crystal; space group; system; functional; work function φ [eV]
CaPd2SiP; I4mm, no. 107; (100) facet, slab thickness = 6.2 Å; DFT (r2SCAN); 4.0
BaZnAl2; R-3m, no. 166; (11-20) facet, slab thickness = 4.3 Å; hybrid DFT (HSE06); 3.4
GeSiC; Cm, no. 8; (010) facet, slab thickness = 6.6 Å; DFT (r2SCAN); 4.7
YTi2Ir2; I4/mmm, no. 139; (100) facet, slab thickness = 8.4 Å; hybrid DFT (HSE06); 3.6
SrCa2Zn2Ga2; R-3m; (11-20) surface, 11.2 Å film; DFT (PBEsol); 3.4
Hf2Ta2C3; C2/m, no. 12; (001) facet, slab thickness = 15.9 Å; rev-vdW-DF2; 4.1
HfTe4; P4/mcc; (110) surface, 18.4 Å film; DFT (PBEsol); 4.5
Zr3CoNi2Al3; P-62m, no. 189; (10-10) facet, slab thickness = 11.7 Å; HSE12; 3.7